Calculated properties

Q: What does r²SCAN give for Sr2MnPt2 (space group Immm)?
A: The Vzz at the Sr nucleus is -5.94 ×10²¹ V/m², the Sr quadrupolar asymmetry parameter ηQ is 0.94, the absolute value of eQV_zz/h at the strontium nucleus is 43.8 MHz, the max. NQR freq. (Sr) is 6.75 MHz, the Vzz at the Mn nucleus is 8.19 ×10²¹ V/m² and the Mn quadrupolar asymmetry parameter ηQ is 0.90.

Q: What does r²SCAN give for Sc₂PdGa₉ (space group P4/mmm)?
A: The ⟨V_Bader⟩(Sc) is 11.3 Å^3, the ⟨V_Bader⟩(Pd) is 17.9 Å^3 and the ⟨V_Bader⟩(Ga) is 17.5 Å^3.